We ran r²SCAN on Ni2ZnAs (P21/c) and found that its real part of the dielectric constant at a wavelength of 633 nm is -0.28 and its imaginary part of the dielectric function at 633 nm is 19.